Computed values

Within vdW-DF-cx, a (0001) slab of Pd3Ag intermetallic [P6_3/mmc] (slab thickness = 6.9 Å) is found to have an average DOS within approximately ±0.2 eV of the Fermi level of 1.450 states/eV per atom.
Within PBEsol, the (110) surface of Fe4NiAl5 [P4/mmm] (4.0 Å film) (remark: doubtful) is found to have an average DOS within approximately ±0.2 eV of the Fermi level of 0.756 states/eV per atom and a spin polarization near the Fermi level of -41.26 %.
Within HSE06, a (100) slab of BaNbRhAs2 (barium niobium rhodium arsenide) [I-4m2] (slab thickness = 6.1 Å) is found to have an average DOS within approximately ±0.2 eV of the Fermi level of 0.445 states/eV per atom.
Within r²SCAN, the (110) surface of Zr4FeCu3 [P4/mmm] (9.0 Å film) is found to have an average DOS within approximately ±0.2 eV of the Fermi level of 0.774 states/eV per atom, a spin polarization near the Fermi level of -9.34 % and a largest local spin magnetic moment μ_spin of 2.091 μ_B.
Within r²SCAN, a (110) slab of AgZnTe2 (silver zinc telluride) [I-42d] (slab thickness = 8.8 Å) is found to have an average DOS within approximately ±0.2 eV of the Fermi level of 0.642 states/eV per atom.
In2Au2Sn intermetallic [P2_1/m] was studied in r²SCAN, where its average DOS within approximately ±0.2 eV of the Fermi level equals 0.317 states/eV per atom.
A (101) slab of Sc2Cu2Sn intermetallic [P4/mbm] (slab thickness = 7.8 Å) was studied in PBEsol, where its average DOS within approximately ±0.2 eV of the Fermi level equals 0.689 states/eV per atom.
A (110) slab of L21 GaMnCo2 (slab thickness = 8.0 Å) was studied in vdW-DF-cx, where its average DOS within approximately ±0.2 eV of the Fermi level equals 1.018 states/eV per atom, its spin polarization near the Fermi level equals 21.48 % and its largest local spin magnetic moment μ_spin equals 3.174 μ_B.
Within HISS, the (11-20) surface of Sc4GaAlN2 [P-6m2] (8.0 Å film) is found to have an average DOS within approximately ±0.2 eV of the Fermi level of 0.457 states/eV per atom.
The (10-11) surface of Ag4In [R-3m] (5.1 Å film) was studied in r²SCAN, where its average DOS within approximately ±0.2 eV of the Fermi level equals 0.299 states/eV per atom.
A (101) slab of Ti4Co5Cu intermetallic [P4/mmm] (slab thickness = 8.7 Å) was studied in PBEsol, where its average DOS within approximately ±0.2 eV of the Fermi level equals 0.812 states/eV per atom, its spin polarization near the Fermi level equals -6.90 % and its largest local spin magnetic moment μ_spin equals 0.985 μ_B.
Within PBEsol, Ti2BN [Cmcm] is found to have an average DOS within approximately ±0.2 eV of the Fermi level of 0.347 states/eV per atom.